DFT results

a (11-1)-oriented AgGaTeSe surface in Cc, #9 (top layer Te, then Ga, from the bulk band edges) was studied in r2SCAN+rVV10, where its valence band maximum below the vacuum level equals 5.26 eV.

Within HSE06, the (10-11) surface of Ag2PtF6 in R-3 (ending in F over Ag, from the bulk band edges) is found to have a valence band maximum below the vacuum level of 8.06 eV.

a (11-20)-oriented Er3CuSnS7 surface in P63, #173 (top layer half a layer of Cu2Sn2S2, then ErS2, from the bulk band edges) was studied in r²SCAN (remark: 4f levels left out), where its valence band maximum below the vacuum level equals 6.00 eV.

The (011) surface of MgB2C2 in Pnnm (ending in C over B, from the bulk band edges) was studied in r²SCAN, where its valence band maximum below the vacuum level equals 3.65 eV.

a (102)-oriented ordered Mg0.25Cd0.75Te surface in I-42m, #121 (top layer MgCd3Te4, then MgCd3Te4, from the bulk band edges) was studied in r2SCAN+rVV10, where its valence band maximum below the vacuum level equals 5.71 eV.

Within r²SCAN, a (-112)-oriented Y3NbO7 surface in P-1, #2 (top layer O, then O and O, from the bulk band edges) is found to have a valence band maximum below the vacuum level of 6.65 eV.

a (0001)-oriented CaZn2N2 surface in P-3m1, #164 (top layer Zn, then N, from the bulk band edges) was studied in HSE06, where its valence band maximum below the vacuum level equals 4.19 eV.

The (10-10) surface of Cu2GaAlO4 in P-3m1 (ending in CuO2 over GaAl, from the bulk band edges) was studied in HSE06, where its valence band maximum below the vacuum level equals 5.99 eV.